Computed values

Compound & Method & R_B–Cl (reacting bond in reactant 1) [angstrom] & Mayer bond order in reactant 1 of the B–Cl bond involved in the reaction & Hirshfeld stockholder charge of the first reactant's boron atom [e] & r(H-N) for the reacting bond of reactant 2 [angstrom] & H-N Mayer BO (reacting bond, reactant 2) \\
\hline
gas-phase proton-transfer reaction BCl₃ + (CH₃)₃CNH₂ → BCl₂NHC(CH₃)₃ + HCl & ωB97X-D3(BJ) & 1.74 & 1.33 & 0.16 & 1.02 & 0.99 \\